Simulation summary

monoclinic Mn5O8(100) surface in C2/m by r²SCAN → ionization energy 4.4 eV
rhombohedral ZrTl4Te4(32-51) surface in R-3 by r²SCAN+rVV10 → surface energy 0.3 J/m2